{"formula": "CuZnW2O8", "sg": "P1", "case": "start: r²SCAN", "xc": "G0W0 from r²SCAN", "Eg (G0W0/r2SCAN) [eV]": 2.56, "smallest same-spin direct gap from G0W0 on top of r²SCAN [eV]": 2.65, "exchange splitting of the conduction band minimum from G0W0 on top of r2SCAN [eV]": 0.00, "valence band edge spin splitting (G0W0 on r2SCAN) [eV]": 0.00}